First-principles data

crystal  space group  system  method  remark  specific surface energy [J/m²]
In2AsBi  I-42d, no. 122  (110) face, 6.9 Å slab  PBEsol  -  0.45
WPd8  I4/mmm, no. 139  (110) face, 11.6 Å slab  EAM (force field)  -  1.36
CrB-type YGe  Cmcm  (100) surface, 6.4 Å film  r2SCAN+rVV10  doubtful: it includes the strain energy of another functional's geometry  1.79
Sc4Zn3Si  R-3m, no. 166  (10-10) face, 4.0 Å slab  PBEsol  -  1.52
RbTlS  C2/m, no. 12  (110) face, 12.6 Å slab  r²SCAN  doubtful: it includes the strain energy of another functional's geometry  0.19
Ti2NbIn  Fm-3m, no. 225  (110) face, 4.6 Å slab  r2SCAN+rVV10  -  2.01
TaNbMoP3  Amm2  (010) surface, 6.5 Å film  PET-MAD-S 1.6 (machine-learned potential)  doubtful: the cells may differ in a second way, such as a distortion that only some of them made, so their differences needn't come from the stated change  2.30
Pt8PdAl2  C2/m, no. 12  (100) face, 13.3 Å slab  PET-MAD-S 1.6 (machine-learned potential)  -  2.07
RaAs2O6  P-31m, no. 162  (10-11) face, 7.0 Å slab  HISS  doubtful: it includes the strain energy of another functional's geometry  0.37
Ti5WGe2Si2  Cmmm, no. 65  (010) face, 4.4 Å slab  r²SCAN  -  1.25
BaRu2O6  Pbam, no. 55  (100) face, 9.0 Å slab  r2SCAN+D3(BJ)-ATM  -  1.00
Ti2CoCu  P4mm, no. 99  (110) face, 8.6 Å slab  EAM (force field)  -  1.58